Calculated properties

tetragonal BiInRb$_2$Te$_4$ in #121 by HSE06 => calculated least direct gap 1.76 eV, calculated band gap with spin-orbit coupling 0.59 eV, calculated least direct gap with spin-orbit coupling 1.44 eV
AgC12N2H8Cl in C2 by HSE06 => calculated least direct gap 2.64 eV, calculated band gap with spin-orbit coupling 2.57 eV
monoclinic Al$_5$Na$_{17}$O$_{16}$ in #8 by HSE06 => calculated least direct gap 4.21 eV, calculated band gap with spin-orbit coupling 4.12 eV
Al1 Cl3 H2 in Cmcm by HSE06 => calculated least direct gap 5.76 eV, calculated band gap with spin-orbit coupling 5.73 eV